First-principles data

Crystal; Space group; Method; ΔH_f [eV/atom]
Br₇CsInSb; Cm, monoclinic; r2SCAN+rVV10; -1.08
CsHgI₆Sc; R3, rhombohedral; r2SCAN+rVV10; -1.05
As₆Mg₇Sr₂; P-3m1, trigonal; r2SCAN+rVV10; -1.02
O₃Sr₂Zn; Cmc2₁, orthorhombic; r2SCAN meta-GGA; -2.44
KHCl2; I4/mcm; r2SCAN+rVV10; -1.50
AlHfSc; P6₃/mmc, hexagonal; r2SCAN meta-GGA; -0.30
FO₄SSb; P-1, triclinic; r2SCAN+rVV10; -1.64
ScZn₃; P6₃/mmc, hexagonal; r2SCAN+rVV10; -0.33
K₂O₁₃Ti₆; C2/m, monoclinic; r2SCAN meta-GGA; -3.16
BaBi₂KO₆; I-42m, tetragonal; r2SCAN+rVV10; -1.73
LiTmO2; P21/c; r2SCAN meta-GGA; -3.27
K2ZnGeS4; I-4; r2SCAN meta-GGA; -1.05